formula	symmetry	system	method	remark	result
Mg2Sc3Pd3	P6_3/mcm	point defect Ti(Sc), 1 in 12	r2SCAN meta-GGA	-	energy of substitution 0.91 eV
Ce2Br5 (001)	P2_1/m	13.4 Å film	DFT (PBEsol)	-	avg. NN distance r_NN 2.960 Å; slab thickness between the outermost nuclei 11.93 Å; separation of the closest pair of atoms 2.913 Å
Sc2Pd3Au4	C2/m	-	DFT (PBEsol)	-	formation energy from the elements -0.70 eV atom⁻¹
Mg2InCuAl3Ge2	Amm2	-	HSE06 hybrid DFT	-	density of states N(E) averaged over approximately E_F ± 0.4 eV 0.276 states/eV per atom; energy of mixing ΔE_mix (reference states: Mg3CuAl3Ge2 and In3CuAl3Ge2, both in space group P-62m) 17.41 meV per atom
ZrO2 (zirconium oxide)	-	thin (110)-oriented layer, about 7 Å thick	DFT (PBEsol)	-	a 5.071 Å; lattice constant b 7.289 Å; avg. NN distance r_NN 2.023 Å; z_max − z_min of the atomic positions 5.783 Å
HfTi5AlC3	R3m	point defect Nb(Hf), 1 in 4	rev-vdW-DF2	doubtful: it includes the strain energy of another functional's geometry	energy of substitution 0.20 eV
Ag2InSbSe4	Aem2	-	HSE06 hybrid DFT	-	conduction-band effective mass 0.45 m0
Ti2Rh	I4/mmm	point defect Fe(Ti), 1 in 18	BLYP	-	density of states N(E) averaged over approximately E_F ± 0.4 eV 0.790 states/eV per atom; near-E_F spin polarization 7.52 %; total magnetic moment per cell 2.776 Bohr magnetons; maximum local spin moment 2.438 Bohr magnetons
CsClF6	R-3m	(11-20) surface, 8.6 Å film	r2SCAN meta-GGA	-	E_vac − E_VBM 7.90 eV
TlMnAlF6	P312	-	PBE0-1/3	-	calculated largest gap near E_F 7.132 eV; calculated energy gap between occupied and unoccupied states 7.132 eV; maximum local spin moment 4.497 Bohr magnetons
Cs4Sb2O5	Cm	neutral point defect V(O) (3-fold site), 44-atom cell	DFT (PBEsol)	-	mean outward relaxation of the nearest neighbours around the defect -0.287 Å; maximum host-atom displacement 0.461 Å
BaPd4BiP2	P4/mmm	point defect As(Bi), 1 in 4	DFT (PBEsol)	-	density of states N(E) averaged over approximately E_F ± 0.4 eV 0.605 states/eV per atom